formula	system	theory	unpaired electrons (charge +1)	unpaired electrons (charge 0)	unpaired electrons (charge -1)
HP3-SiS₂	silicon-site arsenic	r2SCAN with HSE06 band edges	0.00	1	0.00